compound & space group & system & functional & result \\
\hline
ordered Hf₀.₂₅Zr₀.₇₅Si & #6 & on the lattice of HfTi3Si4 & PBEsol & average distance from each atom to its closest neighbor 2.481 angstrom; mean Zr-site bond distance (CN = 7) 2.644 angstrom \\
Zr3N4 & Fd-3m & - & LDA & average distance from each atom to its closest neighbor 2.102 angstrom; lattice constant a 8.993 angstrom; mean first-shell distance ⟨R⟩ for the Zr site 2.152 angstrom \\
BiSbSnTe₄ & - & atomically thin sheet, +1% uniaxial strain in its plane, at right angles to a shortest lattice vector & PBE & average distance from each atom to its closest neighbor 3.107 angstrom; out-of-plane distance between the outermost atoms 11.18 angstrom; d_min(Bi–first shell) 3.076 angstrom; distance from Bi to its farthest first-shell neighbor 3.297 angstrom; in-plane strain perpendicular to the loading direction -0.221 % \\
Co₃Ge₂SiTi₃ & #174 & +2% biaxial strain in the (0001) plane, other dimensions held & PBEsol & average distance from each atom to its closest neighbor 2.429 angstrom; d_min(Si–first shell) 2.327 angstrom; distance from Si to its farthest first-shell neighbor 2.582 angstrom \\
LaPd & #63 & on the lattice of LaAu & r²SCAN & average distance from each atom to its closest neighbor 3.141 angstrom; mean Pd-site bond distance (CN = 9) 3.174 angstrom \\
Cd2Zn6S7Se & P3m1 & +1.6% biaxial strain in the (0001) plane, other dimensions held & PBEsol & average distance from each atom to its closest neighbor 2.369 angstrom; d_min(S–first shell) 2.327 angstrom; distance from S to its farthest first-shell neighbor 2.516 angstrom \\
ordered Hf₀.₂₅Ti₀.₇₅O₂ & #12 & +3% biaxial strain in the (100) plane, other dimensions held & PBEsol & average distance from each atom to its closest neighbor 2.000 angstrom; d_min(Hf–first shell) 2.103 angstrom; distance from Hf to its farthest first-shell neighbor 2.111 angstrom \\
ordered Sn₀.₂₅Ge₀.₇₅S & #12 & on the lattice of SnGe3Se4 & r²SCAN & average distance from each atom to its closest neighbor 2.570 angstrom; mean S-site bond distance (CN = 6) 2.874 angstrom \\
Ca₂CdGeO₅ & #25 & +4.5% shear strain between [100] and [001] & PBE & average distance from each atom to its closest neighbor 1.990 angstrom; d_min(Cd–first shell) 2.104 angstrom; distance from Cd to its farthest first-shell neighbor 2.176 angstrom \\
OSSn & #156 & on the lattice of PtOS & rev-vdW-DF2 & average distance from each atom to its closest neighbor 2.249 angstrom; mean Sn-site bond distance (CN = 6) 2.300 angstrom \\
AlIn₂P₃ & #156 & on the lattice of In2GaP3 & PBEsol & average distance from each atom to its closest neighbor 2.448 angstrom; mean Al-site bond distance (CN = 4) 2.419 angstrom \\
InGa3Al2N6 & Cm & +1.12% shear strain between [100] and [010] & PBE & average distance from each atom to its closest neighbor 1.940 angstrom; d_min(N–first shell) 1.869 angstrom; distance from N to its farthest first-shell neighbor 2.176 angstrom \\
HfSi3O8 & C2 & +1.6% uniaxial strain along [001], other dimensions held & PBE & average distance from each atom to its closest neighbor 1.653 angstrom; d_min(Hf–first shell) 1.934 angstrom; distance from Hf to its farthest first-shell neighbor 1.943 angstrom \\
TiWO5 & Pmn21 & +2.25% shear strain between [010] and [001] & r²SCAN & average distance from each atom to its closest neighbor 1.810 angstrom; d_min(W–first shell) 1.763 angstrom; distance from W to its farthest first-shell neighbor 2.111 angstrom \\
AsIn₈N₇ & #8 & +2% biaxial strain in the (100) plane, other dimensions held & PBE & average distance from each atom to its closest neighbor 2.235 angstrom; d_min(As–first shell) 2.555 angstrom; distance from As to its farthest first-shell neighbor 2.614 angstrom \\
wurtzite ZnS & P63mc & +1% uniaxial strain along [0001], other dimensions held & PBE & average distance from each atom to its closest neighbor 2.364 angstrom; d_min(Zn–first shell) 2.364 angstrom; distance from Zn to its farthest first-shell neighbor 2.376 angstrom \\
ordered Hf₀.₂Ti₀.₈Se₂ & #164 & -3.6% biaxial strain in the (0001) plane, other dimensions held & PBE+D3(BJ) & average distance from each atom to its closest neighbor 2.540 angstrom; d_min(Se–first shell) 2.522 angstrom; distance from Se to its farthest first-shell neighbor 2.613 angstrom \\
K₄P₂Zn & #166 & +3% shear strain between [0001] and [1-100] & r²SCAN & average distance from each atom to its closest neighbor 2.821 angstrom; d_min(Zn–first shell) 2.194 angstrom; distance from Zn to its farthest first-shell neighbor 2.194 angstrom \\
CuFe₂Ni₅ & #47 & +1% biaxial strain in the (001) plane, other dimensions held & PBE & average distance from each atom to its closest neighbor 2.508 angstrom; d_min(Cu–first shell) 2.531 angstrom; distance from Cu to its farthest first-shell neighbor 2.576 angstrom \\
PdSi₂Zr & #123 & on the lattice of ZrNiSi2 & PBE & average distance from each atom to its closest neighbor 2.723 angstrom; mean Pd-site bond distance (CN = 12) 2.745 angstrom \\
TiNbO4 & I-4m2 & +2.25% shear strain between [100] and [001] & PBEsol & average distance from each atom to its closest neighbor 1.980 angstrom; d_min(Ti–first shell) 1.973 angstrom; distance from Ti to its farthest first-shell neighbor 2.009 angstrom \\
Ge5SnN8 & Pm & +1% biaxial strain in the (100) plane, other dimensions held & PBE & average distance from each atom to its closest neighbor 1.877 angstrom; d_min(Sn–first shell) 1.990 angstrom; distance from Sn to its farthest first-shell neighbor 2.051 angstrom \\
GeSbSe & #52 & +1.5% biaxial strain in the (001) plane, other dimensions held & PBE+D3(BJ) & average distance from each atom to its closest neighbor 2.502 angstrom; d_min(Se–first shell) 2.406 angstrom; distance from Se to its farthest first-shell neighbor 2.415 angstrom \\
lithium niobate & #12 & +1% biaxial strain in the (001) plane, other dimensions held & PBEsol & average distance from each atom to its closest neighbor 1.968 angstrom; d_min(O–first shell) 1.946 angstrom; distance from O to its farthest first-shell neighbor 2.103 angstrom \\